When an ordered monolayer of the thiol C12H26S (R-SH → RS* + H*, R = dodecyl, H* on a surface anion) on bare rutile TiO2(110) (5.23 molecules per nm², 2 per cell) is calculated with rev-vdW-DF2 (remark: this kind of calculation missed its lab check; sensitive to the slab's thickness; such tilts were far too large; not every molecule is bonded to the surface; protons moved, so the layer isn't quite the equation's product), the mean tilt of the tails from the surface normal is 27.5 degrees.

When an ordered monolayer of the thiol C18H38S (R-SH → RS* + H*, R = octadecyl, H* on a surface anion) on unmodified HfO2(001) in the monoclinic phase (2-molecule cell, 2.53 molecules/nm²) is calculated with rev-vdW-DF2 (remark: this kind of calculation missed its lab check; such tilts were far too large; includes a rearrangement of the surface), the mean tilt of the tails from the surface normal is 64.5 degrees.

We ran rev-vdW-DF2 on an ordered monolayer of the phosphonic acid C8H19O3P (R-PO(OH)2 → RPO3H* + ½ H2, R = octyl) on bare TiN(100) (4.48 molecules per nm², 2 per cell) (remark: this kind of calculation missed its lab check; such tilts were far too large) and found that its mean tilt of the tails from the surface normal is 38.5 degrees.

We ran rev-vdW-DF2 on an ordered monolayer of the phosphonic acid C12H11O3P (R-PO(OH)2 → RPO3H* + ½ H2, R = biphenyl-4-yl) on bare Cu(100) (4.51 molecules per nm², 2 per cell) (remark: this kind of calculation missed its lab check; such tilts were far too large) and found that its mean tilt of the tails from the surface normal is 9.5 degrees.

When an ordered monolayer of the thiol C10H5F17S (R-SH → RS* + H*, R = 1H,1H,2H,2H-perfluorodecyl, H* on a surface anion) on bare α-Al2O3(0001) (3.41 molecules per nm², 2 per cell) is calculated with rev-vdW-DF2 (remark: this kind of calculation missed its lab check; such tilts were far too large), the mean tilt of the tails from the surface normal is 36.5 degrees.

We ran rev-vdW-DF2 on an ordered monolayer of the thiol C12H10S (R-SH → RS* + H*, R = biphenyl-4-yl, H* on a surface anion) on unmodified ZrO2(-111) in the monoclinic phase (2-molecule cell, 4.51 molecules/nm²) (remark: this kind of calculation missed its lab check; such tilts were far too large; protons moved, so the layer isn't quite the equation's product) and found that its mean tilt of the tails from the surface normal is 28 degrees.

When an ordered monolayer of the silanetriol C12H12O3Si (O-H* + R-Si(OH)3 → O-Si(OH)2R* + H2O, R = biphenyl-4-yl) on α-cristobalite SiO2(101) (4.9 single silanols/nm²) (2-molecule cell, 4.9 molecules/nm²) is calculated with rev-vdW-DF2 (remark: this kind of calculation missed its lab check; such tilts were far too large; the silanes aren't cross-linked; includes a rearrangement of the surface), the mean tilt of the tails from the surface normal is 5 degrees.